Simulation summary

Within RPBE//rev-vdW-DF2, the reaction Ir(CH2CHCH2)* → Ir(CH2CCH2)* + H* on Ir(111) (remark: this method puts whole depositions too far uphill) is found to have a reaction energy with each species adsorbed separately of 0.82 eV.
Within HSE06 on r²SCAN geometries, a Zn atom (bonded to 4 O at 1.91 to 2.12 Å) in amorphous indium zinc oxide with an atomic In:Zn ratio of 1:2 (defect-free, melt-quenched sample 2) (remark: such values missed their lab check; a learned potential made the glass) is found to have a ⁶⁷Zn NQCC (C_Q) of 14.7 MHz.
Within DFT-PBEsol, wurtzite GaN with Sc on 25% of the cation sites ((0001) film at +3% biaxial strain, one quasi-random Ga36Sc12N48 cell) (remark: not checked against measurements) is found to have a square of the thickness-mode electromechanical coupling factor kt of 17.4 %.
Within DFT-r2SCAN, an In atom (neighbours O at 2.03, 2.04, 2.08, 2.24 and 2.30 Å; nearest metal Zn at 3.01 Å; 5.35 Å from the defect) at an O vacancy (charge +1; the missing O was bonded to 1 In, 1 Ga and 2 Zn; nearest metals Ga at 1.9 Å, Zn at 2.0 Å, Zn at 2.4 Å, In at 2.6 Å and In at 3.4 Å) in amorphous multicomponent oxide with In, Ga and Zn cations in a mole ratio of 3:1:2 (remark: not checked against measurements; a learned potential made the glass; this method's Ga and In couplings were 30 to 70% too small in two measured radicals; the isotropic part lacks core polarization; this form is never the stable one in HSE06) is found to have an a_iso(¹¹⁵In) of 63.2 MHz, a ¹¹⁵In hyperfine coupling tensor principal component (smallest in magnitude) of 61.5 MHz, a middle eigenvalue of the In-115 hyperfine matrix (ordered by magnitude) of 61.7 MHz and a principal value of A(¹¹⁵In) with the largest magnitude of 66.5 MHz.
Within CCSD(T)//ωB97X-D3(BJ), the process OsF(g) + e⁻ → Os⁺(g) + F(g) + 2e⁻ (remark: not checked against measurements; includes a large, rough spin-orbit shift) is found to have an Eth (thermochemical, 0 K) of 12.58 eV.
Within ωB97M-V//ωB97X-D3(BJ), the electron-impact cleavage of gaseous [AlI3]2 into the monomer cation AlI3⁺, a neutral AlI3 monomer and 2 outgoing electrons (remark: not checked against measurements) is found to have an Eth (thermochemical, 0 K) of 10.51 eV.
Within ωB97M-V/SMD//B3LYP-D4, the combined attack of HF(aq) and H3O⁺(aq) that cleaves the Si–N bond in silicon nitride modeled as the cluster Si(NH2)3-NHSiF3 (3 extra explicit H2O, [preassociated etchant] = 1 M, associative mechanism) (remark: this method missed its lab check; probably overstates the barrier, as another protonated group would leave first; ωB97M-V's Si-N barriers are far below those from measured etch rates) is found to have a gas-phase electronic contribution to ΔG‡ at 25 °C of 87.1 kJ mol⁻¹, an implicit-solvent correction to the activation free energy at 25 °C of 15.5 kJ mol⁻¹, a ΔZPE term of the free-energy barrier ΔG‡ at 25 °C of -14.2 kJ mol⁻¹, a thermal enthalpy component of the free energy barrier at 25 °C of -3.7 kJ mol⁻¹ and a ΔG‡ − ΔH‡ at 25 °C (entropic term, −TΔS‡) of 7.8 kJ mol⁻¹.
Within DFT-r2SCAN, Li migration by the interstitial mechanism in wurtzite GaN [P63mc] (path: the lowest for long-range travel along one line, charge +1) (remark: a rival form or path lies close; not checked against measurements) is found to have a diffusion barrier at -1.5% volume change under isotropic (hydrostatic) strain of 1.191 eV, a diffusion barrier at +1.5% volume change under isotropic (hydrostatic) strain of 1.134 eV, a migration barrier Em (ε_biaxial = -2%, (001) plane) of 1.351 eV, a migration barrier Em (ε_biaxial = +2%, (001) plane) of 0.986 eV, an Em under [100] uniaxial stress at -1% strain of 1.193 eV and an Em under [100] uniaxial stress at +1% strain of 1.132 eV.
An O atom (bonded to 1 In, 1 Ga and 1 Zn; 2.96 Å from the defect) at an O vacancy holding one H (charge +1; as H on metal; the missing O was bonded to 1 In, 1 Ga and 2 Zn; nearest metals In at 2.0 Å, Zn at 2.3 Å, Zn at 2.4 Å, Ga at 2.7 Å and Zn at 3.5 Å) in amorphous multicomponent oxide with In, Ga and Zn cations in a mole ratio of 1:1:2 was studied in LAK on r²SCAN geometries (remark: such values missed their lab check; a learned potential made the glass; includes a lasting rearrangement of the glass), where its ¹⁷O quadrupole coupling C_Q (eQV_zz/h) equals 2.99 MHz.
An O atom (bonded to 1 In, 2 Ga and 1 Zn at 1.95 to 2.24 Å) in a-InGaZnO4 obtained at a quenching rate of 3 K ps⁻¹ (defect-free, melt-quenched sample 3) was studied in LAK on r²SCAN geometries (remark: such values missed their lab check; a learned potential made the glass), where its ¹⁷O quadrupole coupling C_Q (eQV_zz/h) equals -2.41 MHz.
Within LAK ΔSCF on r²SCAN geometries, an O atom (neighbours Ga at 1.83 Å (which has 4 O), Ga at 1.92 Å (5 O), Ga at 1.98 Å (5 O)) in amorphous multicomponent oxide with In, Ga and Zn cations in a mole ratio of 1:4:1 (defect-free, melt-quenched sample 1) (remark: not checked against measurements; a learned potential made the glass) is found to have an O 1s binding energy relative to the average for oxygen in the defect-free film of -0.30 eV.
the reaction SiH2Cl2* → SiHCl2* + H* on Si-terminated CoSi2(111) precovered with 6.3 CH2CHCH2 per nm² (in-plane cell area 1.12 nm²) was studied in optB88-vdW//rev-vdW-DF2 (remark: the same calculation in rev-vdW-DF2 missed its lab check on clean surfaces' barriers; the surface itself rearranges; an adsorbed state may be short-lived; the search may have missed a lower arrangement of the layer; the barrier may be too low, as DFT didn't follow the whole path; a lower path may have been missed), where its reverse Ea relative to isolated adsorbed products equals 0.60 eV.
Within PBE0-D3(BJ)//ωB97X-D3(BJ), gaseous ZrCl2I (name: dichloroiodozirconium) (remark: not checked against measurements; a ground state's spin is unsure; probably a little low, as the bonds to iodine come out too short) is found to have a vertical detachment energy of the anion of 1.80 eV.
Within RPBE//rev-vdW-DF2, the reaction HCHO* → CH2* + O* on Ru/Si-terminated CsCl-type RuSi(110) is found to have a forward activation barrier from the adsorbed reactant of 1.07 eV and a transition-state level on the energy profile, with the gas-phase reactant as zero of 0.72 eV.
Within transition-state theory on rev-vdW-DF2//r²SCAN+rVV10, the etch step *PtF3 + *F → PtF4(g) (the Pt is an adatom, and takes F from the terrace) on Pt(111) with a terrace F coverage of 8.4 nm⁻² (surface area of 1.07 nm² per cell) (remark: not checked against measurements; a higher saddle may lie on the way; its electronic state is in doubt; the products lie above the transition state) is found to have a log10 of the rate constant for crossing the barrier (in s⁻¹) at 25 °C of 3.4, a log10 of the rate constant for crossing the barrier (in s⁻¹) at 250 °C of 7.2 and a log10 of the rate constant for crossing the barrier (in s⁻¹) at 600 °C of 9.3.
the gas-phase dissociative ionization e⁻ + GaH(NMe2)2 → Ga(NMe2)2⁺ + H + 2 e⁻ was studied in r²SCAN-D4//ωB97X-D3(BJ) (remark: not checked against measurements), where its Eth (thermochemical, 0 K) equals 9.66 eV.